Within r²SCAN, La2ZrTiIr2 (Ibam) is found to have a shear modulus of 21.5 GPa, a Young's modulus of 59.9 GPa, a Poisson ratio of 0.40, a density of 9.37 g/cm³, a hydrostatic bulk modulus of 95.9 GPa and a universal anisotropy index of 1.0.